Simulation summary

Task: estimate the HSE06 ΔSCF on r2SCAN+rVV10 geometries result for a C atom (bonded to 3 H and Si; C-Si 1.85 Å) of intact adsorbed SiMe2(NMe2)2 on SiO2 (amorphous, dried, strained and exposed Si, free OH: 1.4/nm²) (coverage 0.69 per nm²) (remark: not checked against measurements; one small patch, and a learned potential made the glass; the surface is metastable, as it has a lower form).
Answer: change in C 1s binding energy from that of C bonded to one Si and 3 H in bis(dimethylamino)dimethylsilane vapour 1.19 eV